Calculations on a (100)-cut slab of ordered In0.5Ga0.5N (film thickness ca. 8 Å, Miller–Bravais indices {11-20} in the hexagonal parent, Sc substitution at the outermost In positions) with DFT (LDA) yield an ionisation energy of 4.81 eV.
With DFT (LDA), we obtain for a (001)-oriented As2Cd surface in P4_12_12 (15.4-Å-thick slab) an ionisation energy of 4.87 eV.
With DFT-r2SCAN, we obtain for a sheet of In2PbF4 in I4/mmm (1 layer) an ionisation energy of 5.51 eV.
Calculations on the (010) surface of CsAu2P in Cmcm (21.6 Å film) with DFT-HSE06 yield an ionisation energy of 3.46 eV.
Calculations on a (010)-oriented Ge3Se2Te surface in P2_1/m (8.1-Å-thick slab) with DFT (LDA) yield an ionisation energy of 4.81 eV.
With SCAN, we obtain for a Tl dopant on a Sn site (Tl_Sn) in a sheet of PS3Sn (25% Tl doping) (remark: doubtful) an ionisation energy of 5.71 eV.
Calculations on a (010)-oriented GeO4Zr surface in P2_1/c (9.3-Å-thick slab) with DFT-r2SCAN yield an ionisation energy of 7.91 eV.
Calculations on a (100)-oriented O6ScTaZr surface in P4_2nm (7.2-Å-thick slab) with HISS+SOC yield an ionisation energy of 9.43 eV.
With DFT-HSE06, we obtain for the (11-20) surface of SrSn2As2 in R-3m (4.2 Å film) an ionisation energy of 3.87 eV.
Calculations on a (010)-oriented Te3Tl2 surface in C2/c (12.9-Å-thick slab) with DFT-PBEsol yield an ionisation energy of 4.64 eV.
With DFT (LDA), we obtain for the (11-20) surface of NaLuSe2 in R-3m (4.0 Å film) an ionisation energy of 5.83 eV.
Calculations on a (100)-oriented AgLiO4S surface in I-4 (12.7-Å-thick slab) with DFT-HSE06 yield an ionisation energy of 7.96 eV.
Calculations on a (001) film of GeO2 (about 10 Å thick) with SCAN+rVV10 yield an ionisation energy of 8.07 eV.
Calculations on a (100)-oriented Co3CsO6 surface in C2/m (9.4-Å-thick slab) with r²SCAN+rVV10 yield an ionisation energy of 5.49 eV.
With DFT-HSE06, we obtain for a (11-20)-oriented CdHg3Te5Zn surface in R3m (9.1-Å-thick slab) an ionisation energy of 5.49 eV.
Calculations on a sheet of AgGaP2Se6 in P-31c (1 layer) with SCAN yield an ionisation energy of 5.67 eV.
Calculations on a 2D slab of Ga5InS4Se2 in Cm (1L) with HSE12 (remark: doubtful) yield an ionisation energy of 6.89 eV.
Calculations on a (10-10)-oriented MoN2Zr surface in P31m (15.1-Å-thick slab) with HISS yield an ionisation energy of 3.29 eV.
With MGGAC, we obtain for a (010)-oriented NaO surface in Immm (12.1-Å-thick slab) an ionisation energy of 4.11 eV.
With DFT-r2SCAN, we obtain for a (11-20)-oriented CdMgSSe surface in P3m1 (4.2-Å-thick slab) an ionisation energy of 6.57 eV.
With DFT-r2SCAN, we obtain for a (100)-oriented AsGa4InSb4 surface in Imm2 (6.5-Å-thick slab) an ionisation energy of 4.92 eV.
Calculations on a (11-20)-oriented Lu2Te3 surface in R-3 (3.7-Å-thick slab) with DFT-HSE06 yield an ionisation energy of 5.38 eV.
With DFT (LDA), we obtain for a 2D slab of InS4Sb in P2/m (1L) an ionisation energy of 6.50 eV.
With DFT-r2SCAN, we obtain for a (001)-oriented O2Sr surface in Immm (9.7-Å-thick slab) an ionisation energy of 3.61 eV.